| formula | space group | case | theory | result | experiment |
|---|---|---|---|---|---|
| KAg2SbSe4 | I-42m | -0.5% biaxial strain in the (100) plane | DFT (r2SCAN) | average volume per atom 28.8 Å³/atom | - |
| MoWS6 | C2/m | - | DFT-LDA | computed Eg 0.00 eV | - |
| MgPt₆Sn | P4/mmm | - | OFR2 | average volume per atom 15.5 Å³/atom | - |
| zinc-blende CdSe | F-43m | -2.4% uniaxial strain along [111] | DFT (r2SCAN) | a-axis lattice constant 6.121 Å; crystallographic density Dx 5.548 g/cm³; average nearest-neighbor distance 2.643 Å; smallest first-neighbour distance of selenium 2.643 Å; d_max from Se to its first coordination shell 2.653 Å; mean transverse strain ε_trans 0.754 % | unstrained CdSe (zincblende, F-43m): a = 6.052 Å (300 K), density 5.74 g/cm³ (300 K) |